Computed values

According to LAK with a full core hole on r²SCAN geometries, an O atom (neighbours Ga at 1.85 Å (which has 4 O), In at 2.19 Å (6 O), In at 2.22 Å (4 O); 3.24 Å from the defect) at an O vacancy (charge 0; the missing O was bonded to 3 In and 1 Zn; nearest metals In at 1.9 Å, Zn at 1.9 Å, In at 2.1 Å, In at 3.2 Å and Zn at 3.5 Å) in amorphous mixed oxide of indium, gallium and zinc in the atomic proportions 3:2:1 (broadening width 1 eV, energies corrected to reproduce the experimental peak in ZnO) (remark: not checked against measurements; a learned potential made the glass; it may ionize in a larger cell) has a peak absorption cross section at the oxygen K edge (1st peak out of 3) of 0.94 Mb, an O K-edge XANES peak height (absolute cross section, 2nd of 3 peaks) of 0.86 Mb and an absolute height of the 3rd of 3 oxygen K-edge absorption peaks of 0.42 Mb.
According to r²SCAN with a full core hole, an O atom (neighbours In at 2.10 Å (which has 5 O), In at 2.11 Å (5 O), In at 2.14 Å (5 O); 1.68 Å from the defect) at an O vacancy (charge +2; the missing O was bonded to 3 In and 1 Zn; nearest metals In at 2.2 Å, In at 2.3 Å, Zn at 2.7 Å, In at 2.7 Å and In at 3.4 Å) in non-crystalline In-Zn oxide of metal composition In:Zn = 5:1 (broadening width 1 eV, energies corrected to reproduce the experimental peak in ZnO) (remark: not checked against measurements; a learned potential made the glass) has a peak absorption cross section at the oxygen K edge (1st peak out of 3) of 0.95 Mb, an O K-edge XANES peak height (absolute cross section, 2nd of 3 peaks) of 0.77 Mb and an absolute height of the 3rd of 3 oxygen K-edge absorption peaks of 0.41 Mb.